Simulation summary

With PBEsol on r2SCAN+rVV10 geometries, we obtain for an isolated slab with 6 metal-atom layers built from bulk P21/c ZrO2 in the (100) orientation (2×1 cell, bare) (remark: not checked against measurements) a surface energy per unit area (mean of both faces) of 1.60 J m⁻², a relative energy ΔE referenced to monoclinic P21/c bulk of 460.0 meV per cation and an absolute difference in E_vac between the top and bottom surfaces of 0.00 eV. Calculations on an isolated slab with 16 metal-atom layers built from bulk P21/c Hf0.5Zr0.5O2 in the (110) orientation (Hf and Zr in alternate planes, bare) with LDA on r2SCAN+rVV10 geometries (remark: not checked against measurements) yield a surface energy per unit area (mean of both faces) of 1.64 J m⁻², a relative energy ΔE referenced to monoclinic P21/c bulk of 245.1 meV per cation, an energy of the uncleaved crystal above the bulk monoclinic phase (space group P21/c) of 0.3 meV per cation and an absolute difference in E_vac between the top and bottom surfaces of 0.12 eV. With r2SCAN on r2SCAN+rVV10 geometries, we obtain for a free-standing (001) film of 7 cation layers cut from θ (C2/m) Al2O3 (indexed on a 11.8 × 2.9 × 5.6 Å cell, bare) (remark: not checked against measurements) a surface energy per unit area (mean of both faces) of 1.92 J m⁻², an energy relative to the bulk α (corundum, R-3c) phase of 346.5 meV per cation, an energy of the crystal that it was cut from relative to the bulk α (corundum, R-3c) phase of 54.6 meV per cation and an absolute difference in E_vac between the top and bottom surfaces of 1.78 eV. With LDA on rescaled PBEsol geometries, we obtain for the (320) facet of tantalum (Ta) (Im-3m) (unreconstructed, vicinal to (110)) (remark: not checked against measurements) a surface energy per unit area of 2.81 J m⁻². In experiments on Ta (bcc, Im-3m), the mean surface energy is 2.8 J/m². Calculations on a substrate-free HfO2 film 6 cation layers thick, cut parallel to the (001) plane of the antipolar Pbca crystal (indexed on a 10.0 × 5.2 × 5.0 Å cell, with 2 H2O taken up on each face per 52 Å² cell) with r2SCAN+rVV10 (remark: this method missed its lab check) yield a surface energy per unit area (mean of both faces, relative to the crystal and free H2O at 0 K) of 1.01 J m⁻² and an integral adsorption energy per H2O, starting from the uncovered film (negative for exothermic uptake) of -1.955 eV. With r2SCAN+rVV10, we obtain for a free-standing (0001) film of 5 cation layers cut from layered hexagonal (P63/mmc) AlN (indexed on a 3.3 × 3.3 × 4.1 Å cell, bare) (remark: not checked against measurements) a surface energy per unit area (mean of both faces) of 1.18 J m⁻², an energy relative to bulk wurtzite (P63mc) of 486.6 meV per cation, an energy of the crystal that it was cut from relative to the bulk wurtzite (P63mc) phase of 211.8 meV per cation and an absolute difference in E_vac between the top and bottom surfaces of 0.00 eV. Calculations on the (210) facet of titanium monosilicide (TiSi) (Pnma) (outer planes as cut: Si2/Ti2/Ti2/Si2 at depths of 0.0/0.1/0.6/0.8 Å, axes: 6.5 × 3.6 × 5.0 Å) with RPBE//rev-vdW-DF2 (remark: not checked against measurements) yield a surface energy per unit area of 1.35 J m⁻². With r2SCAN+rVV10, we obtain for an unsupported (110) thin film of fluorite-structured CeO2 (Fm-3m) with 7 cation layers (bare) (remark: not checked against measurements) a surface energy per unit area (mean of both faces) of 1.44 J m⁻², an energy relative to the bulk cubic (fluorite, Fm-3m) phase of 534.4 meV per cation and an absolute difference in E_vac between the top and bottom surfaces of 0.00 eV.